Relaxed structures from a DFT study of cleavage through a sheet of Co on Ru sites in the (0001) plane of Ru (P63/mmc); 5.26 Co per nm² or 1 per 3 primitive cells of the plane, neutral cell, cut between atomic planes 2.13 Å apart

They can include metastable forms, forms that only their symmetry keeps from distorting, and reference structures, such as a clean host or a free molecule. Many lattices were held, and may come from another functional. Learned potentials proposed many of the starting structures, and made any amorphous part.

A slab (1 Co and 23 Ru atoms, net moment 2.1 μB), relaxed in r2SCAN with the first 6 atoms held:
24
Lattice="4.0563 -2.3419 0 4.0563 2.3419 0 0 0 27.4" pbc="T T F"
Ru 2.706 -1.562 12.641
Ru 1.353 0.78 12.641
Ru 4.058 0.78 12.641
Ru 1.353 -0.781 14.771
Ru 4.058 -0.781 14.771
Ru 2.706 1.561 14.771
Ru 1.354 -0.781 6.309
Ru 4.057 -0.781 6.309
Ru 2.706 1.561 6.309
Ru 2.706 -1.562 8.36
Ru 1.353 0.78 8.355
Ru 4.058 0.78 8.355
Ru 1.351 -0.779 10.493
Ru 4.061 -0.779 10.493
Ru 2.706 1.558 10.493
Ru 2.706 -1.562 16.929
Ru 1.353 0.78 16.903
Ru 4.058 0.78 16.903
Ru 1.362 -0.786 19.037
Ru 4.049 -0.786 19.037
Ru 6.762 -0.771 19.037
Co 2.706 -1.562 21.086
Ru 1.353 0.78 21.08
Ru 4.058 0.78 21.08

A periodic cell of the crystal with a sheet of the guest (CoRu23, net moment 1.6 μB), relaxed in r2SCAN:
{"group": "P-62m", "cell": {"a": 4.684, "c": 17.004}, "sites": [["Co", "1a", 0, 0, 0], ["Ru", "1b", 0, 0, 0.5], ["Ru", "2c", "1/3", "2/3", 0], ["Ru", "2d", "1/3", "2/3", 0.5], ["Ru", "2e", 0, 0, 0.249], ["Ru", "4h", "1/3", "2/3", 0.2491], ["Ru", "6i", 0, 0.33, 0.1242], ["Ru", "6i", 0, 0.3335, 0.3744]]}
